First-principles data

formula & symmetry & case & functional & remark & result \\
\hline
Li1 Na1 O6 Ta2 & No. 146 & - & DFT (PBE) & - & hole mass (harmonic mean over directions) 2.785 m_e; shear modulus (Hill average) 75.31 GPa; Young's modulus (Hill average) 184.1 GPa; elastic constant C11 216.6 GPa; elastic constant C12 43.21 GPa; elastic constant C13 62.12 GPa \\
bismuth selenide chloride (BiSeCl) & No. 62 & (001) face, film thickness 11.2 Å & DFT (PBEsol) & - & ionization potential 5.96 eV \\
Al1 N2 Sc1 & - & thin (11-20)-oriented layer, ~9 Å thick ({110} of the parent cubic lattice), outermost Al replaced by In & HSE06 hybrid DFT & - & calculated band gap 1.44 eV \\
Al6 Co5 Ru1 & No. 123 & Ir substituting for Co (site 1 of 3), 1 of 10 replaced & revPBE & doubtful: it includes the strain energy of another functional's geometry & substitution energy -0.79 eV \\
Hf1 S4 Zr1 (010) surface & No. 14 & film thickness 6.3 Å & DFT (PBEsol) & - & mean distance to the nearest neighbour 2.423 Å; distance between the film's outermost nuclei 5.394 Å; shortest distance between two atoms 2.414 Å \\
Ir1 Pt3 (110) surface & No. 123 & film thickness 4.0 Å & DFT (PBE) & - & density of states within about 0.2 eV of the Fermi level 1.409 states/eV per atom \\
Hg1 S1 Se7 Zn7 & No. 6 & - & DFT (PBE) & - & mean electron mass 0.08 electron masses \\
Ba3 Cd1 In1 Sb4 & No. 8 & - & DFT (PBE) & - & density of states within about 0.4 eV of the Fermi level 0.247 states/eV per atom \\